[DFT (PBEsol)] CuGa₂Al₃O₈ (space group P1, triclinic) (remark: doubtful: it includes the strain energy of another functional's geometry): energy of formation = -2.29 eV per atom
[WC] LiCu₇O₄ (space group P2/m, monoclinic): energy of formation = -0.59 eV per atom
[DFT (PBEsol)] ScInSi₂O₇ (space group C2/m, monoclinic): energy of formation = -2.74 eV per atom
[r2SCAN meta-GGA] Mg5In (space group R32): energy of formation = -0.06 eV per atom
[DFT-LDA] ordered Hf₀.₂₅Zr₀.₇₅N (space group P3̄m1, trigonal), P3̄m1 ordering, 12% unlike pairs (remark: doubtful: it includes the strain energy of another functional's geometry): energy of formation = -2.38 eV per atom
[DFT-LDA] ZrMoPCl (space group Pmm2, orthorhombic) (remark: doubtful: it includes the strain energy of another functional's geometry): energy of formation = -0.84 eV per atom
[DFT (PBE)] Fe₅Pt₂ (space group C2/m, monoclinic) (remark: doubtful: it includes the strain energy of another functional's geometry): energy of formation = -0.01 eV per atom
[SevenNet-l3i5 (machine-learned potential)] LuYO₃ (space group P3m1, trigonal): energy of formation = -3.54 eV per atom
[DFT-LDA] LiCaP (space group P6̄2m, hexagonal): energy of formation = -1.12 eV per atom
[r2SCAN meta-GGA] ScNbH₂ (space group Pmmm, orthorhombic) (remark: doubtful: it includes the strain energy of another functional's geometry): energy of formation = -0.36 eV per atom
[SevenNet-l3i5+D3(BJ) (machine-learned potential)] ordered GaP₀.₈As₀.₂ (space group R3m, rhombohedral): energy of formation = -0.38 eV per atom
[PET-OMat-S (machine-learned potential)] Cu₂BiS₃ (space group P2₁/c, monoclinic): energy of formation = -0.21 eV per atom
[rev-vdW-DF2] YNbSe₂Te₂ (space group P6̄m2, hexagonal): energy of formation = -0.80 eV per atom
[DFT (PBE)] In₂Ga₂AlSb₅ (space group R3m, rhombohedral): energy of formation = -0.12 eV per atom
[DFT (PBE)] ordered Sc₀.₈Al₀.₂N (space group C2/m, monoclinic): energy of formation = -1.71 eV per atom
[PET-MAD-S 1.6 (machine-learned potential)] InY₃Al₂N₆ (space group Cm, monoclinic): energy of formation = -1.34 eV per atom